Computed values

- CoCp(CO)2 adsorbed on fluorinated α-Al2O3(0001), with 15.3 bridging F per nm², intact molecule, surface coverage 0.73 nm^-2: r2SCAN+rVV10 (remark: not checked against measurements) ΔE<sub>ads</sub> (negative means binding) -0.48 eV
- MeOH adsorbed on hydroxylated wurtzite ZnO(10-10), with 3.0 terminal OH, 3.0 bridging OH and 3.0 H2O per nm², intact molecule, surface coverage 0.75 nm^-2: rev-vdW-DF2//r2SCAN+rVV10 (remark: not checked against measurements) ΔE<sub>ads</sub> (negative means binding) -0.65 eV
- SiHBr<sub>3</sub>/t-MoSi<sub>2</sub>(112) (Si-terminated): rev-vdW-DF2 (remark: this method missed its lab check) binding energy to the surface (negative if bound) -0.51 eV, formation energy E<sub>f</sub> with respect to gaseous HBr, SiH<sub>4</sub> and H<sub>2</sub> -2.80 eV
- Ru(EtCp)2 adsorbed on bare Si0.5Ge0.5(100), with buckled dimers (p(2×2)), intact molecule, surface coverage 0.82 nm^-2: rev-vdW-DF2//r2SCAN+rVV10 (remark: the same calculation in r2SCAN+rVV10 missed its lab check; partly dissociated, with a bond stretched by over 18%; one random arrangement of the alloy) ΔE<sub>ads</sub> (negative means binding) -1.07 eV